## Ca2SrBa (F-43m, #216)
r2SCAN meta-GGA results
Bader partial charge averaged over Ba sites: 0.52 e
Bader partial charge averaged over Sr sites: 0.60 e
Bader partial charge averaged over Ca sites: -0.56 e

## PdNiSc4 (F-43m, #216)
r2SCAN meta-GGA results
DOS at the Fermi level: 1.26 per eV per atom